First-principles data

a-InGaZnO4 obtained at a quenching rate of 3 K ps⁻¹, Zn atom (neighbours O at 1.90, 1.92, 1.95 and 2.12 Å; nearest metal Zn at 2.82 Å; 2.53 Å from the defect) at interstitial H (charge +1; as a hydroxyl; nearest metals Zn at 2.4 Å, Zn at 2.5 Å, In at 2.6 Å, Ga at 2.9 Å and In at 3.0 Å) by HSE06 ΔSCF on r2SCAN geometries (remark: not checked against measurements; a learned potential made the glass; includes a lasting rearrangement of the glass; without the cell's charged background, about 0.2 eV higher per unit of positive charge) => Zn 2p core-level shift (CLS) from the mean Zn binding energy in the pristine film 0.31 eV